Simulation summary

compound, space group, case, theory, cell volume per atom [A^3/atom]
SnGe4S3Te2, I4mm, -, DFT-PBEsol, 23.6
zirconium molybdenum sulfide (ZrMo3S8), Imm2, (010) plane strained biaxially by +2%, r²SCAN+D3(BJ), 19.4